DFT results

| Compound | Space group | Method | Mean density of states in a window of roughly ±0.2 eV centred on E_F [states/eV per atom] |
|---|---|---|---|
| Pb4CGe3 | Amm2 | r2SCAN | 0.242 |